DFT results

CrNiLa2O6 (space group P21/c, No. 14) by r²SCAN+U fit to orders → width of the magnon spectrum from mapping the energies of magnetic orders onto a spin model 68 meV, Weiss constant from a fit to ordered spin states 120 K, spin stiffness D (fit to magnetic orderings) 54 meV Å²